| Compound | Space group | System | Method | Remark | Electron band mass [mₑ] |
|---|---|---|---|---|---|
| LiMgInO3 | No. 44 | - | DFT (r2SCAN) | - | 0.33 |
| InSiTe3 | No. 162 | - | rev-vdW-DF2 | doubtful: the gap is so narrow that the bands may be inverted | 0.23 |
| MgTaVO6 | No. 8 | - | rSCAN | doubtful | 2.48 |
| ordered BiSe1.75S0.25 | No. 8 | - | rev-vdW-DF2 | doubtful | 0.22 |
| Ag2ZnSiO4 | I-4 | - | DFT (LDA) | - | 0.29 |
| Bi2Se2Te | No. 160 | freestanding sheet, 2-layer stack | TASK | - | 0.16 |
| ZrGeSeTe3 | No. 36 | freestanding sheet, 2-layer stack | DFT (LDA) | - | 0.41 |
| Cs2NiBr5 | No. 107 | - | DFT (PBEsol) | doubtful: the gap is so narrow that the bands may be inverted | 1.27 |